Task: estimate the PBEsol ΔSCF on r2SCAN geometries result for the C_Si-K_i associate in alpha-quartz SiO2 (charge +1, atom: C with 4 O at 1.36 to 1.43 Å and 1 K at 2.95 Å, part of the defect) (remark: such values missed their lab check).
Answer: C 1s core-level shift with respect to C_Si in the 0 charge state 0.93 eV

Q: What does r2SCAN ΔSCF on r2SCAN+rVV10 geometries give for a C atom (in C6H19N2Si, which has no bond to the surface; bonded to 3 H and Si; C-Si 1.87 Å) of reacted SiMe2(NMe2)2 (turned into C6H19N2Si (with H from the slab, with no bond to the surface)) on H/Ru(0001) (1 ML, fcc hollow) (adsorbed at a surface density of 0.99 × 10¹⁴ per cm²) (remark: not checked against measurements; other products may be lower; a charge-transfer final state, so the main line may lie higher)?
A: The ΔBE(C 1s) vs. C bonded to 3 H and Si in Me2Si(NMe2)2(g) after adding Φ of the adsorbate-free surface is 1.75 eV and the final-state (screening) part of the C 1s shift (relative to C bonded to 3 H and Si in gaseous SiMe2(NMe2)2, after adding the adsorbate-free surface's work function) is -1.28 eV.

Task: estimate the r2SCAN ΔSCF on r2SCAN+rVV10 geometries result for a C atom (bonded to H, 2 C and Ru; one of 4 alike) of intact adsorbed tricarbonyl(1,3-cyclohexadiene)ruthenium on bare Mo(110) (coverage 0.89 per nm²) (remark: not checked against measurements; a charge-transfer final state, so the main line may lie higher).
Answer: core-level C 1s binding-energy shift (relative to C bonded to H, 2 C and Ru in gaseous Ru(chd)(CO)3, 1.43, 1.51 and 2.22 Å from its heavy neighbours, after adding the adsorbate-free surface's work function) -1.48 eV and final-state (screening) part of the C 1s shift (relative to C bonded to H, 2 C and Ru in gaseous Ru(chd)(CO)3, 1.43, 1.51 and 2.22 Å from its heavy neighbours, after adding the adsorbate-free surface's work function) -2.11 eV

Task: estimate the r2SCAN ΔSCF on r2SCAN+rVV10 geometries result for a C atom (bonded to 3 H and Si; one of 2 alike) of intact adsorbed SiMe2(NMe2)2 on hydroxylated monoclinic HfO2(-111), with 2.3 terminal OH and 2.3 bridging OH per nm² (coverage 0.76 per nm²) (remark: not checked against measurements).
Answer: C 1s core-level binding energy minus that of C bonded to 3 H and one Si in SiMe2(NMe2)2(g) -0.15 eV, ΔBE_initial(C 1s) vs. C bonded to 3 H and Si in SiMe2(NMe2)2(g) 0.78 eV and final-state screening contribution to the C 1s core-level shift vs C bound to 3 H and one Si in gaseous bis(dimethylamino)dimethylsilane -0.93 eV

Q: What does r2SCAN ΔSCF on r2SCAN+rVV10 geometries give for a C atom (bonded to 4 F) of intact adsorbed CF4 on Al2O3(0001) (α phase, clean surface) (adsorbed at a surface density of 0.73 × 10¹⁴ per cm²) (remark: not checked against measurements; less sure, as electrons probably drifted into a level that the hole pulls down)?
A: The C 1s binding energy shift relative to C bonded to 4 F in gas-phase CF4 is -0.20 eV and the final-state term of ΔBE(C 1s) vs. gas-phase CF4 (reference C bonded to 4 F) is -1.28 eV.